DFT results

PBEsol on rescaled r2SCAN geometries predicts that the B–vacancy complex in zirconium (P6₃/mmc) (equilibrated vacancies, P_B₂H₆ = P_H₂ = 1 bar, provided no compound phase forms) (remark: not checked against measurements; a site further from the vacancy may bind it more) has a log₁₀ c_eq (dissolved B atoms per host atom, T = 100 °C) of -16.0 and a log₁₀ c_eq (dissolved B atoms per host atom, T = 400 °C) of -6.2.